First-principles data

1. adsorbate-free cubic-phase TaN(100) with structural distortion, C atom (bonded to 3 H and N; one of 4 alike) of intact adsorbed Zr(NEtMe)4, surface concentration Γ = 0.65 nm⁻²: PBEsol ΔSCF on r2SCAN+rVV10 geometries (remark: its lab check passed, but had no case like this; the thin slab distorts; the surface is metastable, as it has a lower form; the slab is probably too thin, so it may be 0.4 eV off; the hole is probably overscreened in this small cell) EB(C 1s) (EF = 0, calibrated to one experimental line) 286.18 eV
2. half-monolayer (2×1) phase of O in triply coordinated sites on Mo(110), C atom (bonded to 3 H and C; C-C 1.53 Å; one of 3 alike) of intact adsorbed Hf(NEtMe)4, surface concentration Γ = 0.55 nm⁻²: RPBE ΔSCF on r2SCAN+rVV10 geometries (remark: its lab check passed, but had no case like this; at best metastable, as a reacted form is lower) EB(C 1s) (EF = 0, calibrated to one experimental line) 284.65 eV
3. bare (110) face of GaAs, C atom (bonded to 3 H and C) of intact adsorbed Pt(MeCp)Me3, surface concentration Γ = 0.74 nm⁻²: HSE06 ΔSCF on r2SCAN+rVV10 geometries (remark: its lab check passed, but had no case like this; partly dissociated, with a bond stretched by over 18%) C 1s core ionization energy (relative to the vacuum level of the surface with no adsorbate, calibrated using one experimental peak) 289.95 eV
4. hydroxylated (001) face of anatase-phase TiO2 bearing 4.7 terminal OH groups per square nanometer, C atom (in C5H5Mg; bonded to H, 2 C and Mg; one of 5 alike) of the adsorbed product of the step O-H* + MgCp2 → O-Mg(C5H5)* + CpH, surface concentration Γ = 0.78 nm⁻²: r2SCAN ΔSCF on r2SCAN+rVV10 geometries (remark: its lab check passed, but had no case like this; the real surface's full reconstruction is left out; the product may have lower forms) C 1s core ionization energy (relative to the vacuum level of the surface with no adsorbate, calibrated using one experimental peak) 288.68 eV
5. bare (111) face of Cu2O, C atom (in C2H5; bonded to 3 H and C) of reacted AlEt3 (split into C4H10Al (on Cu and O) and C2H5O (with O from the slab, with no bond to the surface)), surface concentration Γ = 0.81 nm⁻²: PBEsol ΔSCF on r2SCAN+rVV10 geometries (remark: its lab check passed, but had no case like this; another termination may be more stable; the surface is metastable, as it has a lower form; other products may be lower) C 1s core ionization energy (relative to the vacuum level of the surface with no adsorbate, calibrated using one experimental peak) 289.95 eV
6. bare (111)-oriented copper surface, C atom (in C11H10Co2O5; bonded to O and Co, and to Cu of the surface; C-O 1.17 Å, C-Co 1.84 Å, C-surface Cu 2.05 Å; one of 2 alike) of the adsorbed product of the step CCTBA → CO* + C11H10Co2O5* (CCTBA dissociates at its Co-C bond), surface concentration Γ = 1.14 nm⁻²: r2SCAN ΔSCF on r2SCAN+rVV10 geometries (remark: its lab check passed, but had no case like this; the product may have lower forms) EB(C 1s) (EF = 0, calibrated to one experimental line) 286.05 eV
7. Ru(0001), with a quarter layer of O in hcp hollows (2×2), C atom (bonded to 3 H and F) of intact adsorbed CH3F, coverage 0.99 per nm²: PBEsol ΔSCF on r2SCAN+rVV10 geometries (remark: its lab check passed, but had no case like this) EB(C 1s) (EF = 0, calibrated to one experimental line) 286.57 eV
8. bare (110)-oriented tantalum surface, C atom (bonded to H, N and C, and to Ta of the surface; C-N 1.40 Å, C-C 1.43 Å, C-surface Ta 2.27 Å) of intact adsorbed pyridine, surface concentration Γ = 0.81 nm⁻²: RPBE ΔSCF on r2SCAN+rVV10 geometries (remark: its lab check passed, but had no case like this) EB(C 1s) (EF = 0, calibrated to one experimental line) 285.16 eV